Simulation summary

CsLi2Au4 (space group P4/mmm) / r2SCAN meta-GGA / volume 22 Å³/atom
Ni5Zn3Ga2 (space group C2/m) / r2SCAN meta-GGA / volume 12 Å³/atom
zirconium difluoride (ZrF2) (space group P6_3/mmc) / HSE06+D3 / volume 13 Å³/atom
Sc3ZrTiN5 (space group I4mm) / DFT (PBEsol) / volume 11 Å³/atom
cadmium hydroxyfluoride (Cd(OH)F) (space group P-3m1) / r²SCAN+rVV10 / volume 11 Å³/atom
Ti2V4C5 (space group P2/m) / r2SCAN meta-GGA / volume 10 Å³/atom
TlMgHgNbO6 (space group R3) / r2SCAN meta-GGA / volume 12 Å³/atom
WNiB2 (space group Cmcm) / r2SCAN meta-GGA / volume 9 Å³/atom
Li3SeF (space group Pm-3m) / r2SCAN meta-GGA / volume 12 Å³/atom
Li3Ca2AlAs2Se2 (space group P2/m) / r²SCAN+rVV10 / volume 21 Å³/atom
MgSnAs2 (space group P-4m2) / r²SCANh / volume 27 Å³/atom
LuInF6 (space group Pmn2_1) / r2SCAN meta-GGA / volume 12 Å³/atom